{"formula": "amorphous InGaZnO4 (cooled at 270 K/ps)", "case": "O atom (bonded to 1 In and 2 Ga; 2.64 Å from the defect) at an O vacancy holding one H (charge -1; as H on metal; the missing O was bonded to 2 In and 2 Ga; nearest metals Ga at 2.1 Å, In at 2.4 Å, Ga at 2.4 Å, In at 2.8 Å and In at 3.2 Å)", "xc": "r2SCAN", "remark": "not checked against measurements; a learned potential made the glass; it may ionize in a larger cell; metals trap two of the electrons, and in HSE06 such forms are almost never as stable as charge +1; includes a lasting rearrangement of the glass; without the cell's charged background, about 0.2 eV higher per unit of positive charge; with the core hole its sign may differ", "initial-state ΔBE(O 1s) vs. the O mean in the defect-free film [eV]": -0.04, "initial-state O 1s core-level shift (CLS) from the same atom's binding energy in the pristine structure [eV]": 0.04}